{"compound": "In2P3N7", "space_group": "#113", "system": "element: N", "method": "r2SCAN, with a core hole", "average N 1s core-electron binding energy (CEBE) in the core-hole approach [eV]": 395.97, "span of 1s XPS binding energies over all nitrogen sites [eV]": 0.98}